Calculated properties

Nb$_2$Mo$_4$CuPt (Pmmm) by PET-OMat-S (machine-learned potential) => formation energy per atom -0.04 eV per atom